monoclinic Ga4TiO8(71-1) surface in #12, Ga4TiO8 termination above Ga4TiO8 by r2SCAN meta-GGA => surface energy 1.43 J/m2